## Ba$_{4}$Zn$_{2}$PNAs$_{2}$ (Pm)
HSE06 hybrid DFT results
remark: doubtful: it includes the strain energy of another functional's geometry
Ba$_{2}$ZnNAs–Ba$_{2}$ZnPAs mixing energy (P21/m endmembers as reference): 16.96 meV per atom

## MgCu9Sn2 (R-3m)
optB88-vdW results
remark: doubtful: it includes the strain energy of another functional's geometry
enthalpy of formation: 0.02 eV per atom